Calculated properties

With TASK on r2SCAN geometries, we obtain for 4H-SiC (P63mc) doped with beryllium to 3.0×10²¹ cm⁻³ (6.25% of the carbon sites) (uncharged dopants in a regular array, each on a quasi-cubic site next to 4 silicon atoms, r2SCAN lattice as before doping, 3m symmetry at the dopant, SOC ignored) (remark: not checked against measurements; another form is close in energy, and other methods may prefer it; the valence band edge is ill-defined) a calculated mean energy of the lowest minority-spin impurity band in the gap (above the valence band edge) of 0.24 eV, a calculated bottom of the lowest minority-spin impurity band in the gap (above the valence band edge) of -0.63 eV, a calculated top of the lowest minority-spin impurity band in the gap (above the valence band edge) of 1.00 eV, a filling of the lowest minority-spin impurity band in the gap of 100 %, a share on Be of the lowest minority-spin impurity band in the gap of 25 % and a share on Be's neighbors of the lowest minority-spin impurity band in the gap of 34 %.
Calculations on Si₃H₈ on Co/Si-terminated CoSi(100) with 3.4 preadsorbed CH₂CHCH₂ per nm² (in-plane cell area 1.17 nm²) with rev-vdW-DF2 (remark: this method missed its lab check on clean surfaces; the layer rearranges into a higher form than its reference, and a lower one may exist; it may split as it lands; an adsorbate has partly split; an adsorbed state may be short-lived) yield a change in adsorption energy from the clean surface (positive if weaker) of 1.82 eV.
Calculations on the reaction Ti-O + HF → Ti-F + H-O of one molecule with one Ti-O bond in SrTiO₃ with an amorphous structure (one typical scissile bond of 1.78 Å, first coordination shell of the attacked Ti: 4 O, of the leaving O: 1 Ti, 3 Sr at 99°, 108° and 133° from the bond) with r2SCAN+rVV10 (remark: a learned potential made the glass; other bonds change too; the molecule splits at another bond first; the attacked bond doesn't fully break) yield a zero-point correction to the reaction energy (from the free gas and the empty glass) of 0.08 eV.
Calculations on the reaction N2H4* → 2 NH2* on Mo(110) precovered with 12.5 CO per nm² (1.12 nm² cell) with RPBE//rev-vdW-DF2 yield a reverse activation barrier from the separately adsorbed products of 2.27 eV and an energy of the transition state less that on the clean surface, both relative to the gas of 2.15 eV.
With RPBE, we obtain for boundary diffusion of interstitial F along the [11̄0]-axis Σ3 (111) symmetric tilt grain boundary in CsCl-type RuAl (remark: not checked against measurements) a segregation energy from the same defect in bulk RuAl (negative if bound) of -2.42 eV.
Calculations on AB-type thermal Ru ALD on Ru(101̄1) (A = Ru(dmpd)(EtCp), B = O₃) (doses: 10 Pa for 2 s then 100 Pa for 10 s, with 5 s purges, dmpd: 2,4-dimethylpentadienyl) with a mean-field microkinetic model on r2SCAN+rVV10//rev-vdW-DF2 (worse than guessing on published processes) (remark: this model missed its lab check; the model has no sink for the precursor's carbon, so any that stays limits growth; saturation is unsure, as dense layers rebuild the surface; no growth of Ru, with solid RuO2 favoured; that may be false, as this functional puts deposition too far uphill) yield a net Ru growth per cycle (100 °C) of 0.00 atoms/nm² and a net Ru growth per cycle (200 °C) of 0.00 atoms/nm².
Calculations on a short-circuited Mo(110)/HfO₂(001)/Mo(110) capacitor with a polar Pca2_1 film (8 cation planes thick, bcc Mo strained to fit the film, abrupt single-domain model, polarization counted from cubic fluorite, with 1 O added for each outermost cation at its top interface, at the top electrode) with RPBE on r2SCAN+rVV10 geometries (remark: the same calculation in r2SCAN+rVV10 missed its lab check; includes any change in the interface's bonding) yield a change in the electron barrier on polarization switching (pointing away from the electrode minus toward it) of 0.36 eV.
With HSE06, we obtain for Zn-site Li paired with Zn-site Mg in ZnGaInO₄ in P2/m (Ga and Zn ordered in rows, charge +1, spin 1, about Cs symmetry, nucleus: Zn with 4 O at 1.96 to 2.04 Å, 2.04 Å from the atom with the most spin, mean of 2 alike) a quadrupole coupling eQVzz/h of ⁶⁷Zn of 14.6 MHz, a field-gradient asymmetry η of 0.44, a net spin on the atom (in its Voronoi cell) of -0.002 electrons, a net s spin on the atom (in its PAW sphere) of -0.003 electrons, a net p spin on the atom (in its PAW sphere) of -0.005 electrons and a net d spin on the atom (in its PAW sphere) of 0.006 electrons.
With r²SCAN, we obtain for Zr-site Ta in ZrSi₂ in Cmcm a Bader charge of Ta of 1.07 e, a magnetic moment of Ta of 0 μB, a relaxation volume of -6.3 Å³ and a shortest Ta-Si distance of 2.68 Å.
Calculations on the reaction Mo((CH3)3CN)2(N(CH3)2)2* → Mo((CH3)3CN)2(N(CH3)2)* + N(CH3)2* on Si-terminated tetragonal MoSi2(112) precovered with 4.8 H per nm² (1.65 nm² cell) with RPBE//rev-vdW-DF2 yield an energy of the transition state relative to the gas-phase reactant of 0.64 eV and an energy of the transition state less that on the clean surface, both relative to the gas of 0.47 eV.
With rev-vdW-DF2, we obtain for the band of the rock of CH3 bonded to C (mixed with the rock of CH2 bonded to C and N; N-C stretch of CH2 bonded to C and N; the highest in wavenumber of 7 such; one mode per cell) at the reacting site after the step O-H* + Hf(NEt2)4 → O-Hf(NEt2)3* + HNEt2 on α-cristobalite SiO2(101) with 4.9 single silanols per nm² (1.6 nm² cell) (remark: not checked against measurements; the product may have lower forms) an infrared intensity (per cell, field normal to the surface) of 1.5 km/mol.
With HSE06, we obtain for Ga-site W in zinc-blende GaAs (charge +1, spin 1, about Td symmetry, nucleus: As with 1 W at 2.46 Å and 3 Ga at 2.49 Å, 2.46 Å from the atom with the most spin, mean of 4 alike) (remark: the isotropic part lacks core polarization; in a test radical the isotropic part was over 25% off the all-electron value) an isotropic ⁷⁵As hyperfine coupling a of -42.0 MHz and an axial ⁷⁵As hyperfine coupling b (A∥ = a + 2b) of -5.69 MHz.
With r²SCAN, we obtain for an O vacancy near the interface of amorphous HfO2 on amorphous SiO2 (0.8 Å into the amorphous SiO2 from interface 1) (remark: one site in one model; a metastable level in HSE06; a nearby site is lower; a lower state of another sort isn't counted; the same calculation in HSE06 missed its lab check) a transition level above valence band of amorphous HfO2 (+2/+1) of 1.62 eV.
With PBEsol on r2SCAN+rVV10 geometries, we obtain for a short-circuited Mo(110)/ZrO₂(001)/Mo(110) capacitor with a polar Pca2_1 film (8 cation planes thick, bcc Mo strained to fit the film, abrupt single-domain model, polarization counted from cubic fluorite, with 1/2 N added for each outermost cation at its top interface, polarized away from the top interface) (remark: the same calculation in HSE06 missed its lab check) an electron barrier (interface that the polarization points away from) of 1.27 eV, an electron barrier (interface that the polarization points toward) of 1.22 eV, a hole barrier (interface that the polarization points away from) of 2.58 eV and a hole barrier (interface that the polarization points toward) of 2.63 eV.
With rev-vdW-DF2, we obtain for an ordered monolayer of the phosphonic acid C11H26NO3P (R-PO(OH)2 → RPO3H* + H*, R = 11-aminoundecyl, H* on a surface anion) on bare rutile SnO₂(110) (1-molecule cell, 2.33 molecules/nm²) (remark: sensitive to the slab's thickness; protons moved, so the layer isn't quite the equation's product) a number of gauche bonds in the tails of 0 per cell, a mean number of bonds to the surface of 2 per molecule and a mean bond length from the molecule's O to the surface's Sn of 2.07 Å.
Calculations on the decomposition of N(CH₃)₂* to CH₃NCH₂* + H* over aluminum-terminated Al₃Ti(110) with preadsorbed carbon (11.4 atoms/nm²) (in-plane cell area 1.4 nm²) with RPBE//rev-vdW-DF2 (remark: not checked against measurements; the surface itself rearranges; an adsorbed state may be short-lived; may include a further rebuilding of the surface) yield a reaction energy (each species adsorbed separately) of 0.61 eV.